net reaction Mo(C₆H₆)₂(g) + 2SiCl₄(g) + 4H₂(g) = MoSi₂(s) + 2C₆H₆(g) + 8HCl(g)
functional: RPBE//rev-vdW-DF2
remark: this method missed its lab check, putting depositions too far uphill
electronic reaction energy: 2.25 eV
reaction free energy with each gas at 1 bar (200 °C): -0.06 eV
reaction free energy with each gas at 1 bar (300 °C): -0.55 eV
reaction free energy with each gas at 1 bar (400 °C): -1.03 eV

the reaction Rh(cod)Cp(g) + 26 H2O(g) → Rh(s) + 13 CO2(g) + 69/2 H2(g), cod: 1,5-cyclooctadiene
functional: RPBE//rev-vdW-DF2
remark: this method missed its lab check, putting depositions too far uphill
electronic reaction energy: 10.41 eV
reaction free energy with each gas at 1 bar (200 °C): -6.31 eV
reaction free energy with each gas at 1 bar (300 °C): -8.53 eV
reaction free energy with each gas at 1 bar (400 °C): -10.84 eV